{"compound": "reaction Zn(C2H5)(acac)* → Zn(acac)* + C2H5* on Mo(110)", "system": "acac: acetylacetonate", "method": "RPBE//rev-vdW-DF2", "remark": "a reactant or product has no intact minimum", "E_a from the adsorbed reactant [eV]": 0.84, "E_TS − E(gas-phase reactant) [eV]": -0.33}
{"compound": "the reaction Al(CH3CH(CH2)CH3)(iPr-amd)* → Al(iPr-amd)* + CH3CH(CH2)CH3* on Al/Co-terminated CoAl(110)", "system": "iPr-amd: N,N'-diisopropylacetamidinate", "method": "optB88-vdW//rev-vdW-DF2", "remark": "the same calculation in rev-vdW-DF2 missed its lab check", "E_a from the adsorbed reactant [eV]": 0.23}
{"compound": "the reaction SiCl(CH3)2* → SiClCH3* + CH3* on Co(0001)", "method": "rev-vdW-DF2", "remark": "this method missed its lab check", "E_a from the adsorbed reactant [eV]": 0.53}
{"compound": "AlH3Cl(ads) → AlH2Cl(ads) + H(ads) on Al-terminated Al3Ti(110)", "method": "rev-vdW-DF2", "remark": "this method missed its lab check; the saddle is mainly another motion than the bond's breaking", "E_a from the adsorbed reactant [eV]": 0.16}